compound & space group & theory & result \\
\hline
KIrS$_2$ & P$\bar{3}$m1 & DFT (LDA) & lowest ω$_{opt}$(Γ) (< 0 if imaginary) 104.6 cm^-1; direction-averaged optical dielectric constant 9.053; n$_{avg}$ (long-wavelength limit, mean over directions) 3.009 \\
TiSi$_3$TaC$_5$ & P3m1 & MACE-MPA-0 (machine-learned potential) & lowest ω$_{opt}$(Γ) (< 0 if imaginary) 69.86 cm^-1 \\
BaCd$_2$ & P6/mmm & DFT (PBEsol) & lowest ω$_{opt}$(Γ) (< 0 if imaginary) 74.08 cm^-1 \\
Sc3CdIr4Rh4Al4 & P-43m & SevenNet-0 (machine-learned potential) & lowest ω$_{opt}$(Γ) (< 0 if imaginary) 65.93 cm^-1 \\
Hf$_3$Zr$_3$RuSb$_2$ & P$\bar{6}$2m & PET-MAD-S 1.6 (machine-learned potential) & lowest ω$_{opt}$(Γ) (< 0 if imaginary) 75.03 cm^-1 \\
C$_{14}$H$_{16}$Ag$_2$N$_6$O$_8$ & P$\bar{1}$ & rVV10 & lowest ω$_{opt}$(Γ) (< 0 if imaginary) -41.72 cm^-1 \\
MgSn$_3$N & Pm$\bar{3}$m & PET-OMat-S (machine-learned potential) & lowest ω$_{opt}$(Γ) (< 0 if imaginary) -214.4 cm^-1 \\
Hf$_2$TiPd$_4$As$_4$ & Pm & PET-OMAD-S (machine-learned potential) & lowest ω$_{opt}$(Γ) (< 0 if imaginary) 75.24 cm^-1 \\
Hf5Au3 & P4/mmm & MACE-MPA-0 (machine-learned potential) & lowest ω$_{opt}$(Γ) (< 0 if imaginary) 44.56 cm^-1 \\
BaMnWO$_6$ & P312 & DFT (PBEsol) & lowest ω$_{opt}$(Γ) (< 0 if imaginary) 68.92 cm^-1 \\
W$_2$Ta$_3$Ni & Cm & MACE-MPA-0 (machine-learned potential) & lowest ω$_{opt}$(Γ) (< 0 if imaginary) -33.39 cm^-1 \\
Lu2IrCo & P4/mmm & PET-OMat-S (machine-learned potential) & lowest ω$_{opt}$(Γ) (< 0 if imaginary) 80.26 cm^-1 \\
Ba2P2O5 & P4/mmm & DFT (PBEsol) & lowest ω$_{opt}$(Γ) (< 0 if imaginary) -650.5 cm^-1 \\
CO2 & Pnma & PET-MAD-S 1.6+D3(BJ) (machine-learned potential) & lowest ω$_{opt}$(Γ) (< 0 if imaginary) 48.26 cm^-1 \\
CsNa$_2$Bi & R$\bar{3}$m & DFT (PBEsol) & lowest ω$_{opt}$(Γ) (< 0 if imaginary) 25.76 cm^-1 \\
PbSi$_4$O$_9$ & C2 & MACE-MPA-0 (machine-learned potential) & lowest ω$_{opt}$(Γ) (< 0 if imaginary) 47.38 cm^-1 \\
Ca4N2BrI & R-3m & DFT (PBEsol) & lowest ω$_{opt}$(Γ) (< 0 if imaginary) 57.58 cm^-1 \\
Ti$_3$MoGe$_2$ & P$\bar{3}$m1 & PET-OMat-S (machine-learned potential) & lowest ω$_{opt}$(Γ) (< 0 if imaginary) 110.4 cm^-1 \\
PbCuO2 & Cmmm & DFT (PBEsol) & lowest ω$_{opt}$(Γ) (< 0 if imaginary) -40.96 cm^-1 \\
Mg$_4$Ir$_3$RhPt$_4$Zn$_4$ & P$\bar{4}$3m & MACE-MPA-0 (machine-learned potential) & lowest ω$_{opt}$(Γ) (< 0 if imaginary) 61.88 cm^-1 \\
Fe$_{14}$AlSi & Cmmm & DFT (PBEsol) & lowest ω$_{opt}$(Γ) (< 0 if imaginary) 99.44 cm^-1 \\
Co$_2$Sn$_3$ & C2/m & PET-OMat-S (machine-learned potential) & lowest ω$_{opt}$(Γ) (< 0 if imaginary) 34.56 cm^-1 \\
Ti$_6$RhPd & Pm$\bar{3}$ & MACE-MPA-0 (machine-learned potential) & lowest ω$_{opt}$(Γ) (< 0 if imaginary) 106.9 cm^-1 \\
CaYLi$_2$Pb$_2$ & P$\bar{3}$m1 & DFT (PBEsol) & lowest ω$_{opt}$(Γ) (< 0 if imaginary) 66.24 cm^-1 \\